First-principles data

Cs4Rb2Se3 (P4_2/mnm); GGA-PBE; magnetization M: 0.00 Bohr magnetons per atom
BaDy2NiO5 (Immm); GGA-PBE (remark: 4f moments left out); magnetization M: 0.00 Bohr magnetons per atom
Ti4Nb2C3Cl6 (C2/m); r2SCAN+D4; magnetization M: 0.00 Bohr magnetons per atom
Ta2ReIr5B (P4/nmm); r2SCAN meta-GGA; magnetization M: 0.00 Bohr magnetons per atom
MgTi2Rh4Pd5 (P4/mmm); r2SCAN meta-GGA; magnetization M: 0.00 Bohr magnetons per atom
LiBa2AlSi2 (Imm2); r2SCAN meta-GGA; magnetization M: 0.00 Bohr magnetons per atom
Bi2O2(SeO3) (Cmc21); r2SCAN+rVV10; magnetization M: 0.00 Bohr magnetons per atom
tetragonal yttrium oxyfluoride (P4/nmm); r2SCAN0; magnetization M: 0.00 Bohr magnetons per atom
Tl2AgCuS2 (P2/m); optB86b-vdW; magnetization M: 0.00 Bohr magnetons per atom
CaMnGe (Amm2); r2SCAN meta-GGA; magnetization M: 0.00 Bohr magnetons per atom
Mg7Ni3O9 (P2/m); r2SCAN meta-GGA; magnetization M: 0.00 Bohr magnetons per atom
magnesium tellurite (MgTeO3) (Pnma); GGA-PBE; magnetization M: 0.00 Bohr magnetons per atom
Cs2TlYI6 (Fm-3m); r2SCAN meta-GGA; magnetization M: 0.00 Bohr magnetons per atom
Sr2RuTaO6 (C2/m); r2SCAN meta-GGA; magnetization M: 0.10 Bohr magnetons per atom
Fe5Be2Si3 (R-3m); r2SCAN meta-GGA; magnetization M: 0.23 Bohr magnetons per atom
Pt3P4S4 (R3); HSE06 hybrid DFT; magnetization M: 0.00 Bohr magnetons per atom
BaEu2PtO5 (P4/mbm); r2SCAN meta-GGA; magnetization M: 1.33 Bohr magnetons per atom
ZrCl4 (Pca21); r2SCAN+rVV10; magnetization M: 0.00 Bohr magnetons per atom
SrCuP (P6_3/mmc); GGA-PBEsol; magnetization M: 0.00 Bohr magnetons per atom
LiMgVF6 (P42nm); r2SCAN+U (remark: the magnetic order is undecided); magnetization M: 0.22 Bohr magnetons per atom
BaZnSe2 (P3_121); r2SCAN meta-GGA; magnetization M: 0.00 Bohr magnetons per atom
KCuAu2S2 (C2/m); r2SCAN meta-GGA; magnetization M: 0.00 Bohr magnetons per atom
LaCoN3 (C2/m); r2SCAN meta-GGA; magnetization M: 0.00 Bohr magnetons per atom
yttrium dicarbide (YC2) (P4_2/mnm); GGA-PBE; magnetization M: 0.00 Bohr magnetons per atom
thallium(III) chloride (TlCl3) (Fdd2); r2SCAN meta-GGA; magnetization M: 0.00 Bohr magnetons per atom
3R-niobium diselenide; GGA-PBE; magnetization M: 0.00 Bohr magnetons per atom
BaThAs2 (R-3m); r2SCAN+rVV10; magnetization M: 0.00 Bohr magnetons per atom
Li2Mg4GeAs2 (Imm2); r2SCAN meta-GGA; magnetization M: 0.00 Bohr magnetons per atom
sodium hexathiohypodiphosphate (Na4P2S6) (C2/m); r2SCANh; magnetization M: 0.00 Bohr magnetons per atom
Cs2Sr9Te9 (I4/mmm); r2SCAN+rVV10; magnetization M: 0.05 Bohr magnetons per atom
NaBa3TaO6 (R-3c); r2SCANh; magnetization M: 0.00 Bohr magnetons per atom
TiTa3SiB (Aem2); r2SCAN meta-GGA; magnetization M: 0.00 Bohr magnetons per atom